First-principles data

LDA gives Mg2Sc2Pd5Pt7 [I-42m] (remark: doubtful: it includes the strain energy of another functional's geometry) a mixing energy relative to MgScPd6 and MgScPt6 in the P4/mmm structure of -3.932 meV/atom.